Computed values

Crystal, Case, Functional, Remark, Activation energy from the adsorbed state [eV], Saddle-point energy relative to the separated reactants [eV], E_TS − E_products(ads) [eV]
InF₃(011̄2) facet, "ligand transfer F* + Si(CH3)3(NMe2) → NMe2* + SiF(CH3)3, which hands NMe2 to a top In atom (originally bonded to 6 F), surface unit cell of 1.17 nm²", RPBE//r2SCAN+rVV10, r2SCAN+rVV10 missed its lab check on barriers; a lower path may exist, 0.87, 1.35, 1.06